DFT results

BLYP run on CdZn4S5 in R3m finished: atomic volume = 22.8 Å^3/atom
DFT-PBE run on ScCoGa5 in P4/mmm finished: heat of formation = -0.45 eV atom⁻¹